r²SCAN gives TaO (R3̄m, No. 166) (under 16 GPa) a volume change of -5.091 %.

HSE gives PdRu₅Si₄ (P4/mmm, No. 123) (with the lattice vectors of Ru₅GeSi₄) a density of electronic states g(E) within roughly 0.2 eV on either side of the Fermi level of 0.464 states/eV per atom.